First-principles data

## (-111)-oriented monoclinic ZrO2 after surface hydroxylation (4.5 × 10¹⁴ OH/cm² in bridging sites), surface Zr atom (bonded to 6 O, and to O of the adsorbate; 1.7 Å below the adsorbate-free surface's top heavy atom) beside intact adsorbed acetone, coverage 0.75 × 10¹⁴ cm⁻²
PBEsol ΔSCF on r2SCAN+rVV10 geometries results
remark: its lab check passed, but had no case like this; its calibration, in a metal, may not carry over; a bond of the surface opens; less sure for a transition metal in a compound
core-level Zr 3d5/2 binding energy (from the vacuum level of the adsorbate-free surface, calibrated to one measured line): 185.66 eV

## amorphous Si3N4 slab bearing 4.3 NH2 and 4.3 NH per square nanometer of surface, etch step (*N)3Si(NH2) + HCl(g) → (*N)3SiCl + NH3(g) (HCl replacing NH2), scission of the 1.72 Å bond at the Si with starting Si-N bonds of 1.72, 1.75, 1.77 and 1.77 Å, in-plane cell area 1.16 nm²
transition-state theory on rev-vdW-DF2//r2SCAN+rVV10 results
remark: r2SCAN+rVV10 missed its lab check on barriers; a higher saddle may lie on the way; its edge-sharing tetrahedra may be unusually reactive; one patch of a glass that a learned potential made; one site of one small amorphous model; the saddle covers only a later part of the step; the surface is metastable, as it has a lower form
log10 of the rate of crossing the barrier in s⁻¹ (from the gas at 1 Torr, per free site, 600 °C): -0.4
log10 of the rate constant of crossing the barrier in s⁻¹ (from the adsorbed state, 25 °C): -15.1
log10 of the rate constant of crossing the barrier in s⁻¹ (from the adsorbed state, 250 °C): -2.9
log10 of the rate constant of crossing the barrier in s⁻¹ (from the adsorbed state, 600 °C): 3.7

## molybdenum phosphide in P-6m2, No. 187, Pt dissolved, chemical potentials bounded by the elemental phases or spontaneous vacancy formation, competing compounds not considered
optB86b-vdW on r2SCAN geometries results
remark: the same calculation in r2SCAN missed its lab check; this route is in doubt
equilibrium activation energy of diffusion by Mo vacancies, from its most stable site (Mo-rich): 6.23 eV
equilibrium activation energy of diffusion by Mo vacancies, from its most stable site (P-rich): 4.38 eV

## HfZrO4 in Pc, Co on Hf's site, polar orthorhombic phase, Hf and Zr in alternate (001) planes, charge +1, spin 1, about C1 symmetry, nucleus: Hf with 7 O at 2.01 to 2.55 Å, 4.09 Å from the atom with the most spin
r2SCAN on HSE06 geometries results
remark: hardly checked against measurements for such a metal; a lower, rearranged state exists; the ground state is unsure; the isotropic part lacks core polarization
isotropic ¹⁷⁷Hf hyperfine coupling a: -3.52 MHz
axial ¹⁷⁷Hf hyperfine coupling b (A∥ = a + 2b): -0.18 MHz

## single copper adatom on Ta(110) whose surface layer is a quarter Mn
r2SCAN+rVV10 results
remark: not checked against measurements; the clean slab's structure differs between functionals; the added element's arrangement is assumed
hopping diffusion barrier in the easiest direction: 0.536 eV
barrier for exchange with a surface atom: 1.338 eV

## interstitial O2 in amorphous Ga-Zn-O (Ga:Zn = 1:2), averaged over sites bordering voids
r²SCAN results
remark: a learned potential made the glass; not checked against measurements, and a related check on crystals missed
transition level below conduction band (0/-2): 0.45 eV
transition level below conduction band (0/-1): 0.47 eV
transition level below conduction band (-1/-2): 0.44 eV

## solution-phase reaction HBr + Al(OH)2(PH2)(H2O) → PH3 + AlBr(OH)2(H2O) (solvent: water), 1 M in pure H2O, no dissociation, no explicit solvent waters
DLPNO-CCSD(T)/CBS//B3LYP-D4 plus ωB97M-V/SMD solvation results
remark: checked against only a few measurements
Gibbs energy of reaction at 25 °C: -130.0 kJ/mol

## initially adsorbate-free Cu(111) slab with H added at an areal density of 1.5 nm⁻², recoil ejection of Cu from the surface, kick along the outward normal to the Cu atom, which has 9 Cu-Cu and 1 Cu-H bonds to the surface and lies 0.96 Å below the highest atom, 0.66 nm² cell at 0 K, one trajectory after a recoil of 4.851 eV, the departing fragment being the kicked atoms with any ligands that hung on them, less any that have broken away
r2SCAN molecular dynamics results
greatest force pulling the departing fragment back: 1.85 eV/Å
rise of the departing fragment at the greatest force: 2.14 Å

## the gas-phase protolysis Ta(CH3)Cl4 + HCl → TaCl5 + CH4
PBE0-D3(BJ)//ωB97X-D3(BJ) results
remark: the same calculation in ωB97M-V missed its lab check on transition metals' reaction enthalpies
reaction enthalpy at 298 K: -131.2 kJ/mol

## step HCl* → Cl* + H* on the Si-terminated PtSi(011) surface, axes b < a < c, with a Pt precoverage of 7.6 nm⁻², simulation cell of 1.58 nm² in the surface plane
harmonic transition-state theory on RPBE//rev-vdW-DF2 results
remark: the surface itself rearranges; the layer rearranges into a lower form than its reference; the layer has a lower arrangement that the search missed; the saddle has no imaginary mode on a rigid slab
log10 of the backward rate constant in s⁻¹ (300 °C, per site at unit coverages): -1.7

## In-Ga-Zn oxide (amorphous, 3:1:1 metal atomic ratio), In atom (bonded to 6 O; 3.69 Å from the defect) at an O vacancy with one H 2.8 Å away (charge -1; as H on metal; the missing O was bonded to 3 In; the metals nearest to the vacant site are In at 1.6 Å, In at 1.8 Å, In at 2.3 Å, In at 3.2 Å and Ga at 3.6 Å)
r²SCAN results
remark: not checked against measurements; a learned potential made the glass; it may ionize in a larger cell; metals trap two of the electrons, and in HSE06 such forms are almost never as stable as charge +1; without the cell's charged background, about 0.2 eV higher per unit of positive charge; with the core hole its sign may differ
initial-state In 1s binding-energy shift (relative to its element's mean in the defect-free film): -0.03 eV
initial-state In 1s binding-energy shift (relative to the same atom without the defect): 0.03 eV

## SiO2/4H-SiC(11-20) stack, O atom (bonded to 2 Si at 1.63 Å with an angle of 131°; 2.2 Å from the defect's centre; 0.8 Å into the 4H-SiC from the interface) at a Si vacancy (charge -1; spin moment 1 μB; 2.2 Å into the 4H-SiC from the interface) in a stack
PBEsol ΔSCF on HSE06 geometries results
remark: atoms' shifts narrowly missed their lab check; one small model of the interface; includes a wider rearrangement of the stack; atoms move off their sites; includes this model's interface dipole
initial-state part of the O 1s shift (relative to the mean line inside the amorphous SiO2 without the defect): -0.41 eV
final-state (screening) part of the O 1s shift (relative to the mean line inside the amorphous SiO2 without the defect): -0.95 eV

## the reaction CoCp(CO)2* → Co(CO)2* + (Cp)* on Si-terminated CoSi2(111) precovered with 6.1 I per nm², 1.49 nm² cell
RPBE//rev-vdW-DF2 results
remark: the layer rearranges into a higher form than its reference, and a lower one may exist; the search may have missed a lower arrangement of the layer; a lower path may have been missed; only an estimate, as no saddle converged; DFT didn't follow the whole path; the reactant is unbound in this method, so this means little
activation barrier from the adsorbed reactant: 3.61 eV

## indium zinc oxide (amorphous, 1 In per 5 Zn), O atom (neighbours Zn at 1.91 Å (which has 4 O), Zn at 1.92 Å (4 O), Zn at 2.10 Å (5 O), In at 2.18 Å (6 O)), sample 4, generated by quenching, no defect introduced, smeared by 1 eV, energy axis anchored to the peak position measured for ZnO
r2SCAN with a full core hole results
remark: not checked against measurements; a learned potential made the glass
peak cross-section of the O K-edge absorption (1st of 3 peaks): 1.11 Mb
peak cross-section of the O K-edge absorption (2nd of 3 peaks): 0.54 Mb
peak cross-section of the O K-edge absorption (3rd of 3 peaks): 0.49 Mb

## Au substituting for Ta in amorphous Ir45Ta55, mean of the per-site values
r²SCAN results
remark: not checked against measurements; a learned potential made the glass; only 2 sites gave a value
substitution energy (against bulk Au and bulk Ta): 0.97 eV

## shorted Hf0.5Zr0.5O2-based FeCAP (Pca21 phase, (111) orientation) with Ir(111) electrodes, 6 cation planes thick, ordered alloy, fcc Ir strained to fit the film, abrupt single-domain model, polarization counted from cubic fluorite, with 1/2 O removed for each outermost cation at its top interface
PBEsol on r2SCAN+rVV10 geometries results
remark: not checked against measurements
difference between the polarities in the two interfaces' mean electron barrier (polarized up minus down): -0.09 eV
energy difference between the polarities (polarized up minus down): 0.03 J/m²

## indium gallium oxide (amorphous, 1 In per 1 Ga), Ga atom (bonded to 4 O; 2.60 Å from the defect) at interstitial H (charge -1; as a hydroxyl; nearest metals Ga at 2.4 Å, Ga at 2.6 Å, Ga at 2.6 Å, In at 2.7 Å and In at 3.4 Å)
r²SCAN results
remark: such values missed their lab check; a learned potential made the glass; metals trap two of the electrons, and in HSE06 such forms are almost never as stable as charge +1
quadrupole coupling C_Q of ⁷¹Ga: 20.8 MHz
field-gradient asymmetry η: 0.50

## reaction Cu(hfac)(cod)* → Cu(CF3C(O)CC(CF3)O)(cod)* + H* on Al-terminated θ-CuAl2(001) precovered with 15.9 Al per nm², 1.83 nm² cell, cod: 1,5-cyclooctadiene, hfac: hexafluoroacetylacetonate
r2SCAN+rVV10//rev-vdW-DF2 results
remark: the same calculation in rev-vdW-DF2 missed its lab check on clean surfaces' barriers; the surface itself rearranges; the clean surface was searched harder than the layer; it binds differently on the clean surface
energy of the transition state less that on the clean surface, both relative to the gas: 0.64 eV

## otherwise H-covered InN(0001), reaction Ga(CH3)3(g) + NH2* → NH(Ga(CH3)2)* + CH4(g) (exchange with a surface group; the two bonds swap partners) at a surface In atom, H on three top atoms in four, a neighbouring In bears H, 1.30 nm² cell
transition-state theory on HSE06-D3(BJ)//r2SCAN+rVV10 results
remark: not checked against measurements; other bonds change too; the surface rearranged as it relaxed
log10 of the rate of crossing the barrier in s⁻¹ (from the gas at 1 Torr, per free site, 400 °C): -2.4
log10 of the rate of crossing the barrier in s⁻¹ (from the gas at 1 Torr, per free site, 550 °C): -1.9
log10 of the rate of crossing the barrier in s⁻¹ (from the gas at 1 Torr, per free site, 700 °C): -1.5

## single oxygen vacancy flanked by 2 N that substitute for 2 O, near the interface of amorphous SiO2 on amorphous InGaZnO4, 2.2 Å from interface 1 on the amorphous InGaZnO4 side
HSE06 results
remark: one site in one model
net spin moment (charge state 0): 0.00 μB

## interstitial B at the metastable form of the coincidence interface of Si-terminated NiSi2(111) with N-terminated TiN(111), interfacial solute density of one atom per 0.88 nm², 7:12 surface cells in coincidence at 10.9°, TiN side strained by -2.8% and -2.8%
PBEsol results
remark: the same calculation in r2SCAN missed its lab check; an idealized interface, with no sites tried inside the TiN; the clean interface may be only metastable; the conductor would break within itself first; the fracture surfaces are metastable
Rice-Wang change in the work of separation per solute atom (negative if embrittling) (solute on the NiSi2 fracture surface): 0.68 eV

## single Sn adatom on the bare W termination of WC(0001), unreacted adsorbed state
PBEsol results
remark: the same calculation in r2SCAN+rVV10 missed its lab check; the program warned about an electronic state
binding energy against the free atom (positive if bound): 4.29 eV

## Si52N56H16 model of Si-rich a-SiN:H with 13% hydrogen content, reaction Si-H + HBr → Si-Br + H2 of one molecule with one Si-H bond, attack at Si bearing 2 H and 2 N, leaving H attached to 1 Si, one 1.49 Å bond chosen as representative
r2SCAN+rVV10 results
remark: this method missed its lab check on reaction energies; the glass is a bond-switching model
reaction energy (from the free gas and the empty glass, with the by-product removed to the gas, negative if favourable): -0.46 eV

## reaction CN* → C* + N* on Sc/Si-terminated ScSi(010) (axes c < a < b)
harmonic transition-state theory on rev-vdW-DF2 results
remark: this method missed its lab check on barriers
log10 of the forward rate constant in s⁻¹ (200 °C): -8.1
log10 of the forward rate constant in s⁻¹ (300 °C): -4.6
log10 of the forward rate constant in s⁻¹ (400 °C): -2.1

## monoclinic gallium(III) oxide, silicon dopant on a gallium site neighboring a gallium monovacancy, -2 charge state, Ga site with coordination number 4, point group Ci, pseudo-C2h
PBEsol at r2SCAN's lattice results
mean distance from Si to 2 O neighbours (for the defect's Si): 1.756 Å

## rutile germania, yttrium dopant on a germanium site, charge +1, spin 1, about C2v symmetry, nucleus: O with 2 Ge at 1.82 Å and 1 Y at 2.11 Å, 2.88 Å from the atom with the most spin, mean of 2 alike
HSE06 results
principal ¹⁷O hyperfine value (smallest in size): 0.07 MHz
principal ¹⁷O hyperfine value (middle in size): -1.11 MHz
principal ¹⁷O hyperfine value (largest in size): -5.62 MHz
core-polarization part of the isotropic ¹⁷O hyperfine coupling: 1.65 MHz

## Ni in Fm-3m, free-standing 1 nm thick (111) film, 5 atomic layers
PBEsol results
remark: this method missed its lab check on elements' work functions
work function: 5.21 eV

## gallium vacancy near the interface of Al2O3 with the (110) surface of In0.5Ga0.5As, at 1.0 Å into In0.5Ga0.5As off interface 1, the In0.5Ga0.5As (110) upper face bordering Al2O3, with bonds to 3 As and 1 O
HSE06 results
remark: one site in one model; the defect moves or rebonds away from this site; this method missed its lab check
isotropic As-75 hyperfine coupling of the atom with the most spin (charge state +2): 91.4 MHz

## H-passivated Si(111) (initially one H per top-layer Si) with HF added at a coverage of 3.5 nm⁻², recoil ejection of SiH2F from the surface, center-of-mass impulse on SiH2F along the outward normal, with its Si atom 0.64 Å below the highest atom and 1 Si-Si bond to the substrate, cell area 1.15 nm², T = 0 K
HSE06 on r2SCAN geometries results
remark: the same calculation in r2SCAN missed its lab check on differences between elements' cohesive energies
frozen-atom removal energy (to take neutral SiH2F far away with every atom frozen): 3.00 eV

## clean GaAs(110) surface, reaction H2S(g) → SH* + H* (dissociative adsorption; SH goes to the Ga atom and H to the As atom) at two bonded surface atoms (bare Ga and bare As), 1.35 nm² slab cell
RPBE//r2SCAN+rVV10 results
remark: r2SCAN+rVV10 missed its lab check on barriers
activation barrier (from the adsorbed state): 0.95 eV
transition-state energy (relative to the separated reactants): 0.71 eV
reverse barrier: 1.03 eV

## h-BN in P63/mmc, C on B's site next to Si on B's site, at the measured lattice, charge 0, C1 symmetry, atom: the defect's C, with 3 N as neighbours
PBEsol results
single-atom (Einstein) wavenumber (stiffest axis, with all other atoms held): 1262 cm-1

## V_As–O complex near the interface of Al2O3 with Ga-terminated GaAs(001), 1.7 Å beneath interface 1 in GaAs, upper cation-terminated (001) GaAs–Al2O3 interface
TASK results
remark: one site in one model; the same calculation in HSE06 missed its lab check
transition level above valence band of GaAs (+1/-1): 0.91 eV